DFT results

DFT-LDA gives a Cd dopant on a Sc site (Cd_Sc) (site 2 of 2) in GaInScN3 (P3m1) (1 out of 6) (remark: doubtful: it includes the strain energy of another functional's geometry) a substitutional energy of 6.09 eV.

r2SCAN+rVV10 predicts that a Pb dopant on an In site (Pb_In) (6-fold site) in ordered In0.5Ga0.5S0.75Te0.25 (Pm) (1 out of 8) has a substitutional energy of 1.01 eV.